Computed values

## OH-terminated amorphous SiO2 (4.1 OH nm⁻²), butanal adsorbed, 1.45 nm² surface unit cell
r²SCAN+rVV10 results
remark: one patch of a glass that a learned potential made; the slab has a lower form
adsorption-induced change in cell dipole moment, positive with the positive end outward: -0.16 e Å
shift in the adsorption energy due to zero-point vibrations: 0.07 eV
adsorption entropy ΔS_ads at 250 °C and 1 bar, harmonic approximation: -187 J/(mol K)

## clean W(110) surface, W(CO)6 adsorbed, 1.13 nm² surface unit cell
r²SCAN+rVV10 results
remark: the adsorbed molecule has a nearly broken bond
adsorption-induced change in cell dipole moment, positive with the positive end outward: -0.08 e Å
Δφ on adsorption: 0.13 eV
shift in the adsorption energy due to zero-point vibrations: -0.11 eV
adsorption entropy ΔS_ads at 250 °C and 1 bar, harmonic approximation: -231 J/(mol K)

## β-Si3N4(0001) surface with OH and NH densities of 6.0 and 6.0 nm⁻², respectively, tricarbonyl(cycloheptatriene)molybdenum adsorbed, 1.50 nm² surface unit cell
r²SCAN+rVV10 results
remark: the slab has a lower form
adsorption-induced change in cell dipole moment, positive with the positive end outward: 0.73 e Å
shift in the adsorption energy due to zero-point vibrations: 0.02 eV
adsorption entropy ΔS_ads at 250 °C and 1 bar, harmonic approximation: -195 J/(mol K)

## OH-covered Cu2O(100) (5.6 bridging OH per nm²), a model for native Cu oxide, butanethiol adsorbed, 1.43 nm² surface unit cell
r²SCAN+rVV10 results
adsorption-induced change in cell dipole moment, positive with the positive end outward: -0.02 e Å
shift in the adsorption energy due to zero-point vibrations: 0.03 eV
adsorption entropy ΔS_ads at 250 °C and 1 bar, harmonic approximation: -175 J/(mol K)

## clean Co(0001) surface, tricarbonyl(trimethylenemethane)ruthenium adsorbed, 0.84 nm² surface unit cell
r²SCAN+rVV10 results
remark: the adsorbed molecule has a nearly broken bond
adsorption-induced change in cell dipole moment, positive with the positive end outward: 0.17 e Å
Δφ on adsorption: -0.37 eV
shift in the adsorption energy due to zero-point vibrations: -0.13 eV
adsorption entropy ΔS_ads at 250 °C and 1 bar, harmonic approximation: -204 J/(mol K)

## OH-terminated a-WO3 (4.1 OH/nm²) as a model for tungsten native oxide, tricarbonyl(2,3-dimethylbutadiene)ruthenium adsorbed, 1.46 nm² surface unit cell
r²SCAN+rVV10 results
remark: one patch of a glass that a learned potential made
adsorption-induced change in cell dipole moment, positive with the positive end outward: 0.37 e Å
shift in the adsorption energy due to zero-point vibrations: 0.02 eV
adsorption entropy ΔS_ads at 250 °C and 1 bar, harmonic approximation: -198 J/(mol K)

## Si0.5Ge0.5(100)-(2×1) slab with one H adsorbed on each atom of the surface dimers, methylsilane adsorbed, 1.22 nm² surface unit cell
r²SCAN+rVV10 results
remark: one random arrangement of the alloy
adsorption-induced change in cell dipole moment, positive with the positive end outward: 0.09 e Å
shift in the adsorption energy due to zero-point vibrations: 0.02 eV
adsorption entropy ΔS_ads at 250 °C and 1 bar, harmonic approximation: -127 J/(mol K)

## native-oxide model for ruthenium consisting of a disordered RuO2 layer on Ru(0001) with 3.8 OH per square nanometre, MoOF4 adsorbed, 1.57 nm² surface unit cell
r²SCAN+rVV10 results
remark: a structure isn't fully relaxed; one patch of a glass that a learned potential made; the reference surface relaxed to a lower form
adsorption-induced change in cell dipole moment, positive with the positive end outward: -0.38 e Å
Δφ on adsorption: 0.44 eV
shift in the adsorption energy due to zero-point vibrations: 0.01 eV
adsorption entropy ΔS_ads at 250 °C and 1 bar, harmonic approximation: -187 J/(mol K)